{"compound": "rock-salt zirconium monophosphide", "system": "geometry optimized at the r²SCAN level", "method": "LAK + Boltzmann transport with a constant mean free path", "remark": "the same calculation in r2SCAN missed its lab check", "ordinary low-field Hall coefficient RH at 295 K (negative for electrons) [×10⁻¹⁰ m³/C]": -1.87}
{"compound": "TlMo6S8", "space_group": "R-3", "system": "r2SCAN structure", "method": "LAK + Boltzmann transport with a constant relaxation time", "remark": "the same calculation in r2SCAN missed its lab check on Hall coefficients for a constant mean free path", "ordinary RH (B ∥ a, B → 0, 295 K) [×10⁻¹⁰ m³/C]": -16.3, "weak-field ordinary Hall constant at 295 K for a c-axis field (positive if hole-like) [×10⁻¹⁰ m³/C]": -9.79, "low-field ordinary Hall constant at 295 K, averaged over field directions (positive if hole-like) [×10⁻¹⁰ m³/C]": -14.1}
{"compound": "thallium metal (Tl)", "space_group": "Fm-3m, no. 225", "system": "geometry optimized at the r²SCAN level", "method": "r2SCAN + Boltzmann transport with a constant mean free path", "remark": "this method missed its lab check; the lattice has imaginary phonons at 295 K in one or more functionals", "ordinary low-field Hall coefficient RH at 295 K (negative for electrons) [×10⁻¹⁰ m³/C]": 0.920}
{"compound": "titanium aluminum carbide 312 (Ti3AlC2)", "space_group": "P63/mmc, no. 194", "system": "geometry optimized at the r²SCAN level", "method": "LAK + Boltzmann transport with a constant mean free path", "remark": "the same calculation in r2SCAN missed its lab check; so anisotropic that a polycrystal's value can lie far from the mean", "ordinary RH (B ∥ a, B → 0, 295 K) [×10⁻¹⁰ m³/C]": 2.93, "weak-field ordinary Hall constant at 295 K for a c-axis field (positive if hole-like) [×10⁻¹⁰ m³/C]": 2.72, "low-field ordinary Hall constant at 295 K, averaged over field directions (positive if hole-like) [×10⁻¹⁰ m³/C]": 2.86}
{"compound": "ZnNiLa", "space_group": "P-62m, no. 189", "system": "geometry optimized at the r²SCAN level", "method": "HSE06 + Boltzmann transport with a constant relaxation time", "remark": "the same calculation in r2SCAN missed its lab check on Hall coefficients for a constant mean free path", "ordinary RH (B ∥ a, B → 0, 295 K) [×10⁻¹⁰ m³/C]": -2.75, "weak-field ordinary Hall constant at 295 K for a c-axis field (positive if hole-like) [×10⁻¹⁰ m³/C]": -0.007, "low-field ordinary Hall constant at 295 K, averaged over field directions (positive if hole-like) [×10⁻¹⁰ m³/C]": -1.83}
{"compound": "BaAuSn3", "space_group": "I4mm", "system": "r2SCAN structure", "method": "HSE06 + Boltzmann transport with a constant relaxation time", "remark": "the same calculation in r2SCAN missed its lab check on Hall coefficients for a constant mean free path; so anisotropic that a polycrystal's value can lie far from the mean", "ordinary RH (B ∥ a, B → 0, 295 K) [×10⁻¹⁰ m³/C]": 9.68, "weak-field ordinary Hall constant at 295 K for a c-axis field (positive if hole-like) [×10⁻¹⁰ m³/C]": 7.91, "low-field ordinary Hall constant at 295 K, averaged over field directions (positive if hole-like) [×10⁻¹⁰ m³/C]": 9.09}
{"compound": "AlPtZr", "space_group": "P-62c, no. 190", "system": "geometry optimized at the r²SCAN level", "method": "PBEsol + Boltzmann transport with a constant relaxation time", "remark": "the same calculation in r2SCAN missed its lab check on Hall coefficients for a constant mean free path; so anisotropic that a polycrystal's value can lie far from the mean", "ordinary RH (B ∥ a, B → 0, 295 K) [×10⁻¹⁰ m³/C]": 0.055, "weak-field ordinary Hall constant at 295 K for a c-axis field (positive if hole-like) [×10⁻¹⁰ m³/C]": 11.5, "low-field ordinary Hall constant at 295 K, averaged over field directions (positive if hole-like) [×10⁻¹⁰ m³/C]": 3.88}
{"compound": "BiZr", "space_group": "Cmcm, no. 63", "system": "r2SCAN-optimized geometry with lattice parameters a < b < c", "method": "LAK + Boltzmann transport with a constant mean free path", "remark": "the same calculation in r2SCAN missed its lab check", "ordinary RH (B ∥ a, B → 0, 295 K) [×10⁻¹⁰ m³/C]": -0.364, "ordinary RH (B ∥ b, B → 0, 295 K) [×10⁻¹⁰ m³/C]": 5.85, "weak-field ordinary Hall constant at 295 K for a c-axis field (positive if hole-like) [×10⁻¹⁰ m³/C]": 9.27, "low-field ordinary Hall constant at 295 K, averaged over field directions (positive if hole-like) [×10⁻¹⁰ m³/C]": 4.92}
{"compound": "MoIr3", "space_group": "P63/mmc", "system": "r2SCAN structure", "method": "LAK + Boltzmann transport with a constant relaxation time", "remark": "the same calculation in r2SCAN missed its lab check on Hall coefficients for a constant mean free path; a component's sign depends on the scattering that is assumed", "ordinary RH (B ∥ a, B → 0, 295 K) [×10⁻¹⁰ m³/C]": 1.86, "weak-field ordinary Hall constant at 295 K for a c-axis field (positive if hole-like) [×10⁻¹⁰ m³/C]": 3.74, "low-field ordinary Hall constant at 295 K, averaged over field directions (positive if hole-like) [×10⁻¹⁰ m³/C]": 2.49}
{"compound": "RhMoP", "space_group": "Pnma, no. 62", "system": "relaxed using the r2SCAN functional, b the shortest axis and c the longest", "method": "LAK + Boltzmann transport with a constant mean free path", "remark": "the same calculation in r2SCAN missed its lab check; the mean Hall coefficient's sign depends on the scattering that is assumed; so anisotropic that a polycrystal's value can lie far from the mean", "ordinary RH (B ∥ a, B → 0, 295 K) [×10⁻¹⁰ m³/C]": 6.65, "ordinary RH (B ∥ b, B → 0, 295 K) [×10⁻¹⁰ m³/C]": -19.9, "weak-field ordinary Hall constant at 295 K for a c-axis field (positive if hole-like) [×10⁻¹⁰ m³/C]": -5.37, "low-field ordinary Hall constant at 295 K, averaged over field directions (positive if hole-like) [×10⁻¹⁰ m³/C]": -6.20}
{"compound": "RhScSi2", "space_group": "Pnma, no. 62", "system": "relaxed using the r2SCAN functional, b the shortest axis and c the longest", "method": "LAK + Boltzmann transport with a constant relaxation time", "remark": "the same calculation in r2SCAN missed its lab check on Hall coefficients for a constant mean free path; may not be converged; so anisotropic that a polycrystal's value can lie far from the mean", "ordinary RH (B ∥ a, B → 0, 295 K) [×10⁻¹⁰ m³/C]": -0.578, "ordinary RH (B ∥ b, B → 0, 295 K) [×10⁻¹⁰ m³/C]": -4.00, "weak-field ordinary Hall constant at 295 K for a c-axis field (positive if hole-like) [×10⁻¹⁰ m³/C]": 15.0, "low-field ordinary Hall constant at 295 K, averaged over field directions (positive if hole-like) [×10⁻¹⁰ m³/C]": 3.46}
{"compound": "skutterudite NiSb3", "system": "geometry optimized at the r²SCAN level", "method": "LAK + Boltzmann transport with a constant relaxation time", "remark": "the same calculation in r2SCAN missed its lab check on Hall coefficients for a constant mean free path", "ordinary low-field Hall coefficient RH at 295 K (negative for electrons) [×10⁻¹⁰ m³/C]": -3.80}
{"compound": "LuAu3", "space_group": "Pmmn", "system": "r2SCAN structure, axes a < c < b", "method": "r2SCAN + Boltzmann transport with a constant mean free path", "remark": "this method missed its lab check; the mean Hall coefficient's sign depends on the scattering that is assumed; the bands' parts of the mean Hall coefficient nearly cancel, so unequal scattering could change even its sign", "ordinary RH (B ∥ a, B → 0, 295 K) [×10⁻¹⁰ m³/C]": -0.493, "ordinary RH (B ∥ b, B → 0, 295 K) [×10⁻¹⁰ m³/C]": 0.268, "weak-field ordinary Hall constant at 295 K for a c-axis field (positive if hole-like) [×10⁻¹⁰ m³/C]": 2.33, "low-field ordinary Hall constant at 295 K, averaged over field directions (positive if hole-like) [×10⁻¹⁰ m³/C]": 0.701}
{"compound": "rock-salt zirconium monocarbide", "system": "geometry optimized at the r²SCAN level", "method": "HSE06 + Boltzmann transport with a constant relaxation time", "remark": "the same calculation in r2SCAN missed its lab check on Hall coefficients for a constant mean free path; the mean Hall coefficient's sign depends on the scattering that is assumed", "ordinary low-field Hall coefficient RH at 295 K (negative for electrons) [×10⁻¹⁰ m³/C]": -2.82}
{"compound": "Ir3Y", "space_group": "R-3m, no. 166", "system": "geometry optimized at the r²SCAN level", "method": "PBEsol + Boltzmann transport with a constant relaxation time", "remark": "the same calculation in r2SCAN missed its lab check on Hall coefficients for a constant mean free path", "ordinary RH (B ∥ a, B → 0, 295 K) [×10⁻¹⁰ m³/C]": 2.46, "weak-field ordinary Hall constant at 295 K for a c-axis field (positive if hole-like) [×10⁻¹⁰ m³/C]": 2.48, "low-field ordinary Hall constant at 295 K, averaged over field directions (positive if hole-like) [×10⁻¹⁰ m³/C]": 2.47}
{"compound": "BaCd2", "space_group": "Imma", "system": "r2SCAN structure, axes a < b < c", "method": "r2SCAN + Boltzmann transport with a constant relaxation time", "remark": "this method missed its lab check on Hall coefficients for a constant mean free path; the mean Hall coefficient's sign depends on the scattering that is assumed", "ordinary RH (B ∥ a, B → 0, 295 K) [×10⁻¹⁰ m³/C]": -0.829, "ordinary RH (B ∥ b, B → 0, 295 K) [×10⁻¹⁰ m³/C]": 14.6, "weak-field ordinary Hall constant at 295 K for a c-axis field (positive if hole-like) [×10⁻¹⁰ m³/C]": 3.54, "low-field ordinary Hall constant at 295 K, averaged over field directions (positive if hole-like) [×10⁻¹⁰ m³/C]": 5.78}
{"compound": "monoclinic cobalt monogermanide", "space_group": "C2/m, no. 12", "system": "r2SCAN-relaxed structure, b < c < a", "method": "PBEsol + Boltzmann transport with a constant mean free path", "remark": "the same calculation in r2SCAN missed its lab check; so anisotropic that a polycrystal's value can lie far from the mean", "low-field ordinary Hall constant at 295 K, averaged over field directions (positive if hole-like) [×10⁻¹⁰ m³/C]": 0.629}
{"compound": "body-centered cubic rubidium", "system": "geometry optimized at the r²SCAN level", "method": "PBEsol + Boltzmann transport with a constant relaxation time", "remark": "the same calculation in r2SCAN missed its lab check on Hall coefficients for a constant mean free path", "ordinary low-field Hall coefficient RH at 295 K (negative for electrons) [×10⁻¹⁰ m³/C]": -5.88}
{"compound": "IrLaSi", "space_group": "P213, no. 198", "system": "geometry optimized at the r²SCAN level", "method": "HSE06 + Boltzmann transport with a constant relaxation time", "remark": "the same calculation in r2SCAN missed its lab check on Hall coefficients for a constant mean free path", "ordinary low-field Hall coefficient RH at 295 K (negative for electrons) [×10⁻¹⁰ m³/C]": 6.84}
{"compound": "Ti5Ge3", "space_group": "P63/mcm, no. 193", "system": "geometry optimized at the r²SCAN level", "method": "r2SCAN with spin–orbit coupling + Boltzmann transport with a constant relaxation time", "remark": "the same calculation in r2SCAN missed its lab check on Hall coefficients for a constant mean free path; a component's sign depends on the scattering that is assumed", "ordinary RH (B ∥ a, B → 0, 295 K) [×10⁻¹⁰ m³/C]": 0.746, "weak-field ordinary Hall constant at 295 K for a c-axis field (positive if hole-like) [×10⁻¹⁰ m³/C]": 10.1, "low-field ordinary Hall constant at 295 K, averaged over field directions (positive if hole-like) [×10⁻¹⁰ m³/C]": 3.87}
{"compound": "ThMn12-type titanium beryllide", "system": "geometry optimized at the r²SCAN level", "method": "HSE06 + Boltzmann transport with a constant relaxation time", "remark": "the same calculation in r2SCAN missed its lab check on Hall coefficients for a constant mean free path; so anisotropic that a polycrystal's value can lie far from the mean", "ordinary RH (B ∥ a, B → 0, 295 K) [×10⁻¹⁰ m³/C]": 1.96, "weak-field ordinary Hall constant at 295 K for a c-axis field (positive if hole-like) [×10⁻¹⁰ m³/C]": 6.12, "low-field ordinary Hall constant at 295 K, averaged over field directions (positive if hole-like) [×10⁻¹⁰ m³/C]": 3.35}
{"compound": "Pd2Ca3", "space_group": "R-3, no. 148", "system": "geometry optimized at the r²SCAN level", "method": "PBEsol + Boltzmann transport with a constant mean free path", "remark": "the same calculation in r2SCAN missed its lab check; a component's sign depends on the scattering that is assumed", "ordinary RH (B ∥ a, B → 0, 295 K) [×10⁻¹⁰ m³/C]": 0.653, "weak-field ordinary Hall constant at 295 K for a c-axis field (positive if hole-like) [×10⁻¹⁰ m³/C]": -5.88, "low-field ordinary Hall constant at 295 K, averaged over field directions (positive if hole-like) [×10⁻¹⁰ m³/C]": -1.52}
{"compound": "Rh8Sr3B6", "space_group": "Fmmm, no. 69", "system": "r2SCAN-optimized geometry with lattice parameters a < b < c", "method": "HSE06 + Boltzmann transport with a constant mean free path", "remark": "the same calculation in r2SCAN missed its lab check", "ordinary RH (B ∥ a, B → 0, 295 K) [×10⁻¹⁰ m³/C]": 9.16, "ordinary RH (B ∥ b, B → 0, 295 K) [×10⁻¹⁰ m³/C]": 5.05, "weak-field ordinary Hall constant at 295 K for a c-axis field (positive if hole-like) [×10⁻¹⁰ m³/C]": 3.73, "low-field ordinary Hall constant at 295 K, averaged over field directions (positive if hole-like) [×10⁻¹⁰ m³/C]": 5.98}
{"compound": "In4IrBa", "space_group": "Pmma, no. 51", "system": "r2SCAN-relaxed structure, b < c < a", "method": "LAK + Boltzmann transport with a constant mean free path", "remark": "the same calculation in r2SCAN missed its lab check", "ordinary RH (B ∥ a, B → 0, 295 K) [×10⁻¹⁰ m³/C]": 8.06, "ordinary RH (B ∥ b, B → 0, 295 K) [×10⁻¹⁰ m³/C]": 14.1, "weak-field ordinary Hall constant at 295 K for a c-axis field (positive if hole-like) [×10⁻¹⁰ m³/C]": 9.69, "low-field ordinary Hall constant at 295 K, averaged over field directions (positive if hole-like) [×10⁻¹⁰ m³/C]": 10.6}
{"compound": "Ni2CaSi", "space_group": "P63/mmc, no. 194", "system": "geometry optimized at the r²SCAN level", "method": "PBEsol + Boltzmann transport with a constant mean free path", "remark": "the same calculation in r2SCAN missed its lab check; so anisotropic that a polycrystal's value can lie far from the mean", "ordinary RH (B ∥ a, B → 0, 295 K) [×10⁻¹⁰ m³/C]": -1.05, "weak-field ordinary Hall constant at 295 K for a c-axis field (positive if hole-like) [×10⁻¹⁰ m³/C]": 1.12, "low-field ordinary Hall constant at 295 K, averaged over field directions (positive if hole-like) [×10⁻¹⁰ m³/C]": -0.324}
{"compound": "Re3As7", "space_group": "Im-3m, no. 229", "system": "geometry optimized at the r²SCAN level", "method": "r2SCAN + Boltzmann transport with a constant relaxation time", "remark": "this method missed its lab check on Hall coefficients for a constant mean free path; the mean Hall coefficient's sign depends on the scattering that is assumed", "ordinary low-field Hall coefficient RH at 295 K (negative for electrons) [×10⁻¹⁰ m³/C]": -7.02}
{"compound": "Ni2VGa", "space_group": "Fm-3m", "system": "r2SCAN structure", "method": "HSE06 + Boltzmann transport with a constant relaxation time", "remark": "the same calculation in r2SCAN missed its lab check on Hall coefficients for a constant mean free path; the lattice has imaginary phonons at 295 K in one or more functionals", "ordinary low-field Hall coefficient RH at 295 K (negative for electrons) [×10⁻¹⁰ m³/C]": 1.60}
{"compound": "Sn5Na", "space_group": "P-421m, no. 113", "system": "geometry optimized at the r²SCAN level", "method": "LAK + Boltzmann transport with a constant mean free path", "remark": "the same calculation in r2SCAN missed its lab check; so anisotropic that a polycrystal's value can lie far from the mean; numerically unsure, as it hardly conducts in one direction", "ordinary RH (B ∥ a, B → 0, 295 K) [×10⁻¹⁰ m³/C]": -32.2, "weak-field ordinary Hall constant at 295 K for a c-axis field (positive if hole-like) [×10⁻¹⁰ m³/C]": -0.310, "low-field ordinary Hall constant at 295 K, averaged over field directions (positive if hole-like) [×10⁻¹⁰ m³/C]": -21.6}
{"compound": "orthorhombic palladium monosilicide", "system": "relaxed using the r2SCAN functional, b the shortest axis and c the longest", "method": "HSE06 + Boltzmann transport with a constant relaxation time", "remark": "the same calculation in r2SCAN missed its lab check on Hall coefficients for a constant mean free path", "ordinary RH (B ∥ a, B → 0, 295 K) [×10⁻¹⁰ m³/C]": 0.197, "ordinary RH (B ∥ b, B → 0, 295 K) [×10⁻¹⁰ m³/C]": -3.00, "weak-field ordinary Hall constant at 295 K for a c-axis field (positive if hole-like) [×10⁻¹⁰ m³/C]": 0.413, "low-field ordinary Hall constant at 295 K, averaged over field directions (positive if hole-like) [×10⁻¹⁰ m³/C]": -0.797}
{"compound": "Ni2Ta3Si", "space_group": "Fd-3m, no. 227", "system": "geometry optimized at the r²SCAN level", "method": "r2SCAN with spin–orbit coupling + Boltzmann transport with a constant mean free path", "remark": "the same calculation in r2SCAN missed its lab check; the mean Hall coefficient's sign depends on the scattering that is assumed", "ordinary low-field Hall coefficient RH at 295 K (negative for electrons) [×10⁻¹⁰ m³/C]": -4.21}
{"compound": "Al3Pd2Ca", "space_group": "P6/mmm, no. 191", "system": "geometry optimized at the r²SCAN level", "method": "PBEsol + Boltzmann transport with a constant mean free path", "remark": "the same calculation in r2SCAN missed its lab check; a component's sign depends on the scattering that is assumed", "ordinary RH (B ∥ a, B → 0, 295 K) [×10⁻¹⁰ m³/C]": 1.50, "weak-field ordinary Hall constant at 295 K for a c-axis field (positive if hole-like) [×10⁻¹⁰ m³/C]": -4.91, "low-field ordinary Hall constant at 295 K, averaged over field directions (positive if hole-like) [×10⁻¹⁰ m³/C]": -0.636}
{"compound": "IrMgLa4", "space_group": "F-43m, no. 216", "system": "geometry optimized at the r²SCAN level", "method": "r2SCAN + Boltzmann transport with a constant mean free path", "remark": "this method missed its lab check; the bands' parts of the mean Hall coefficient nearly cancel, so unequal scattering could change even its sign", "ordinary low-field Hall coefficient RH at 295 K (negative for electrons) [×10⁻¹⁰ m³/C]": -5.68}